We ran r2SCAN on HSE06 geometries on Cl_O–V_O in sapphire (aluminum(III) oxide) (charge 0, spin 1/2, about C1 symmetry, nucleus: O with 4 Al at 1.82 to 2.04 Å, 3.31 Å from the atom with the most spin) (remark: in a test radical the isotropic part was over 25% off the all-electron value) and found that its isotropic hyperfine interaction with the oxygen-17 nucleus is -50.8 MHz and its anisotropic ¹⁷O hyperfine coupling constant b (A∥ = a + 2b) is -5.18 MHz.
When a Ti_Zr center in monoclinic zirconium(IV) oxide in P2_1/c (charge +1, spin 1/2, about C1 symmetry, nucleus: O with 3 Zr at 2.04 to 2.17 Å, 2.77 Å from the atom with the most spin) is calculated with DD-PBE0 on HSE06 geometries (remark: a lower, rearranged state exists), the isotropic hyperfine interaction with the oxygen-17 nucleus is -5.37 MHz, the anisotropic ¹⁷O hyperfine coupling constant b (A∥ = a + 2b) is -6.40 MHz, the electric quadrupole interaction constant eQV_zz/h of O-17 is 0.82 MHz and the ∫(ρ↑ − ρ↓) dV over the atom's Voronoi cell is 0.036 electrons.
When N on O's site next to interstitial F in monoclinic HfO2 in P21/c (charge -1, spin 1/2, on the O site with 3 Hf at a mean 2.08 Å, about C1 symmetry, nucleus: O with 3 Hf at 2.04 to 2.09 Å, 2.44 Å from the atom with the most spin) is calculated with PBEsol on HSE06 geometries (remark: this charge is never the stable one), the isotropic hyperfine interaction with the oxygen-17 nucleus is -28.6 MHz, the anisotropic ¹⁷O hyperfine coupling constant b (A∥ = a + 2b) is -14.2 MHz, the electric quadrupole interaction constant eQV_zz/h of O-17 is 0.72 MHz and the ∫(ρ↑ − ρ↓) dV over the atom's Voronoi cell is 0.088 electrons.
We ran r2SCAN on HSE06 geometries on C on O's site next to Ge on Si's site in α-quartz SiO2 in P3221 (charge 0, spin 1, about C1 symmetry, nucleus: O with 1 Si at 1.61 Å and 1 Ge at 1.74 Å, 2.96 Å from the atom with the most spin) (remark: in a test radical the isotropic part was over 25% off the all-electron value) and found that its isotropic hyperfine interaction with the oxygen-17 nucleus is -8.83 MHz and its anisotropic ¹⁷O hyperfine coupling constant b (A∥ = a + 2b) is -2.89 MHz.
We ran DD-PBE0 on HSE06 geometries on P_Si–H_i in sinoite (disilicon dinitride oxide) (charge -1, spin 1/2, about C1 symmetry, nucleus: O with 1 P at 1.63 Å and 1 Si at 1.64 Å, 1.63 Å from the atom with the most spin) (remark: this charge is never the stable one) and found that its isotropic hyperfine interaction with the oxygen-17 nucleus is -7.98 MHz, its anisotropic ¹⁷O hyperfine coupling constant b (A∥ = a + 2b) is -9.53 MHz, its electric quadrupole interaction constant eQV_zz/h of O-17 is -5.32 MHz and its ∫(ρ↑ − ρ↓) dV over the atom's Voronoi cell is 0.059 electrons.
We ran r2SCAN on HSE06 geometries on C_O–V_O in cubic diindium trioxide (charge +1, spin 1/2, about C1 symmetry, nucleus: O with 4 In at 2.12 to 2.26 Å, 2.92 Å from the atom with the most spin) (remark: this charge is never the stable one; in a test radical the isotropic part was over 25% off the all-electron value) and found that its isotropic hyperfine interaction with the oxygen-17 nucleus is -27.1 MHz and its anisotropic ¹⁷O hyperfine coupling constant b (A∥ = a + 2b) is -9.04 MHz.
When a V_O center in tetragonal germanium(IV) oxide (charge +1, spin 1/2, about C2v symmetry, nucleus: O with 3 Ge at 1.88 to 1.90 Å, 1.9 Å from the atom with the most spin, mean of 4 alike) is calculated with DD-PBE0 on HSE06 geometries (remark: this charge is never the stable one), the isotropic hyperfine interaction with the oxygen-17 nucleus is -44.7 MHz, the anisotropic ¹⁷O hyperfine coupling constant b (A∥ = a + 2b) is -5.01 MHz, the electric quadrupole interaction constant eQV_zz/h of O-17 is 8.03 MHz and the ∫(ρ↑ − ρ↓) dV over the atom's Voronoi cell is 0.038 electrons.
We ran PBEsol on HSE06 geometries on Al on Ti's site next to a vacancy of O in anatase TiO2 in I41/amd (charge +2, spin 1/2, about C1 symmetry, nucleus: O with 3 Ti at 1.90 to 2.03 Å, 2.7 Å from the atom with the most spin) (remark: the defect's images may have set the spin's place) and found that its isotropic hyperfine interaction with the oxygen-17 nucleus is -7.24 MHz, its anisotropic ¹⁷O hyperfine coupling constant b (A∥ = a + 2b) is -11.6 MHz and its ∫(ρ↑ − ρ↓) dV over the atom's Voronoi cell is 0.075 electrons.